DFT results

hybrid DFT (HSE06) gives neutral Vac_Ba in AuBa2O2Cl (No. 166) (42 atoms per supercell) a calculated maximum bandgap in the neighbourhood of the Fermi energy of 2.874 eV, a calculated HOMO-LUMO gap of 0.135 eV, a cell spin magnetic moment of 2 μB and a maximum site-projected spin moment of 0.341 μB. DFT (LDA) gives NaCl-type AgCl a calculated maximum bandgap in the neighbourhood of the Fermi energy of 0.625 eV and a calculated HOMO-LUMO gap of 0.625 eV. Experimentally, AgCl (Fm-3m) has a band gap of 3.2 eV (rock-salt, 300 K, indirect). DFT (r2SCAN) gives Pb4Sn2Se5Te (P3m1) a calculated maximum bandgap in the neighbourhood of the Fermi energy of 0.426 eV and a calculated HOMO-LUMO gap of 0.426 eV. HISS gives Ga3Al19In2Sb24 (P31m) (middle pair) a calculated maximum bandgap in the neighbourhood of the Fermi energy of 1.375 eV and a calculated HOMO-LUMO gap of 1.375 eV. HISS predicts that Nb_Os in OsClBr3 (No. 9) (1/6 substitution) has a calculated maximum bandgap in the neighbourhood of the Fermi energy of 1.635 eV, a calculated HOMO-LUMO gap of 1.635 eV, a cell spin magnetic moment of 9 μB and a maximum site-projected spin moment of 1.368 μB. rMGGAC predicts that O substituting for N (site 2 of 2) in Al3NPAs (P1) (1 in 4) has a calculated maximum bandgap in the neighbourhood of the Fermi energy of 0.772 eV and a calculated HOMO-LUMO gap of 0.000 eV. GW (G0W0@r2SCAN) gives Sc_Sr (site 1 of 2) in alpha-SrSiO3 (No. 15) (1/6 substitution) a calculated maximum bandgap in the neighbourhood of the Fermi energy of 5.569 eV and a calculated HOMO-LUMO gap of 1.399 eV. hybrid DFT (HSE06) gives a neutral S vacancy (next to 1 Cd and 3 Zn) in CdZn3S3Se (Amm2) (32-atom cell) a calculated maximum bandgap in the neighbourhood of the Fermi energy of 2.421 eV and a calculated HOMO-LUMO gap of 2.421 eV. hybrid DFT (HSE06) gives I_Se (next to 3 Sn) in a sheet of Sn3TeSe8 (1/24 substitution) a calculated maximum bandgap in the neighbourhood of the Fermi energy of 0.777 eV and a calculated HOMO-LUMO gap of 0.000 eV. hybrid DFT (HSE06) predicts that HgAg2Br4 (No. 121) has a calculated maximum bandgap in the neighbourhood of the Fermi energy of 2.372 eV and a calculated HOMO-LUMO gap of 2.372 eV. hybrid DFT (HSE06) predicts that neutral Si_Ge (site 5 of 12) in ordered Ge0.75Si0.25 (No. 8) (64 atoms per supercell) has a calculated maximum bandgap in the neighbourhood of the Fermi energy of 1.052 eV and a calculated HOMO-LUMO gap of 1.052 eV. DFT-PBEsol predicts that neutral Al_i in Al3Ga2BAs6 (No. 8) (72 atoms per supercell) (remark: doubtful) has a calculated maximum bandgap in the neighbourhood of the Fermi energy of 0.214 eV. DSH predicts that a neutral S vacancy in H3SBr (R3m) (35-atom cell) has a calculated maximum bandgap in the neighbourhood of the Fermi energy of 6.417 eV and a calculated HOMO-LUMO gap of 6.417 eV. r2SCAN+D3(BJ) gives In6AlP5Sb2 (P1) a calculated maximum bandgap in the neighbourhood of the Fermi energy of 0.614 eV and a calculated HOMO-LUMO gap of 0.614 eV. hybrid DFT (HSE06) predicts that P_S (next to 4 Zn) in Zn2HgS2Se (No. 160) (1/8 substitution) (remark: doubtful) has a calculated maximum bandgap in the neighbourhood of the Fermi energy of 1.192 eV, a cell spin magnetic moment of 0.000 μB and a maximum site-projected spin moment of 0.000 μB. DFT (r2SCAN) gives Pt_W in h-WO3 (No. 191) (doped with 16.7% platinum) a calculated maximum bandgap in the neighbourhood of the Fermi energy of 0.710 eV and a calculated HOMO-LUMO gap of 0.000 eV. Experiment gives WO3 (hexagonal, P6/mmm) an optical gap of 3.17 eV (nanostructure, hydrothermal nanosheet film grown with 20% ethanol, UV-Vis Tauc plot).